DFT results

Formula & Symmetry & Case & Theory & Remark & Result \\
\hline
O'3-NaNiO2 & C2/m & (100) surface, 7.5 Å film & optB88-vdW & - & DOS near E_F (about ±0.2 eV) 0.322 states/eV per atom \\
Ag & Fm-3m & Mg substituting for Ag, 1 in 27 & DFT-PBE & doubtful & DOS near E_F (about ±0.4 eV) 0.260 states/eV per atom \\